optB86b-vdW on r2SCAN geometries gives an Os_i center in MoSi2 (space group I4/mmm, tetragonal) (remark: not checked against measurements; may not be converged with the cell's size) an Os defect formation energy (reference: elemental bulk Os) of 6.03 eV.

r2SCAN meta-GGA gives the As_Si–As_Si pair in diamond cubic Si (net spin 0 μB at charge +2 and 1 μB at charge +1) (remark: the pair isn't bound at some charges; such energies were too low in their lab check) a classical (Franck-Condon) emission energy for radiative electron capture at charge +2 of 0.38 eV, a vertical photoionisation energy for electron release from charge state +1 of 0.71 eV, a classical (Franck-Condon) emission energy for radiative hole capture at charge +1 of 0.07 eV and a Franck-Condon photoionization energy for hole release from charge +2 of 0.39 eV.